TiWNi4(100) surface (C2/m), 11.6 Å thick layer
functional: PET-OMat-S (machine-learned potential)
surface energy: 2.44 J/m²

ordered PbS0.5Se0.5 (R-3m)
functional: PBEsol
lattice constant a: 4.246 Å
lattice constant c: 20.77 Å

PdAuPb8 (C222)
functional: PBE
remark: doubtful: the average over energy may be far from the value at the Fermi level itself, and can even change the other way
density of states within about 0.4 eV of the Fermi level: 0.527 states/eV per atom

LaBiScAlO6 (I-4)
functional: PBE0
theoretical band gap: 4.18 eV

FeSe(11-20) surface (P6_3/mmc), 3.7 Å thick layer
functional: PBEsol
remark: doubtful
magnetic moment: 0.46 μB per atom

KAuF4 (I4/mcm), neutral Au-on-K antisite, 24-atom cell
functional: PBE+D3(BJ)
remark: doubtful
theoretical widest gap near the Fermi level: 1.436 eV

low-temperature Mn4Al11, Co on the Mn site (site 1 of 2), 1 in every 8 substituted
functional: MACE-MPA-0 (machine-learned potential)
substitution energy: -0.32 eV

VCoSi (Pnma), (100) surface, 5.9 Å film
functional: MS2
remark: doubtful: it includes the strain energy of another functional's geometry
surface energy: 3.37 J/m²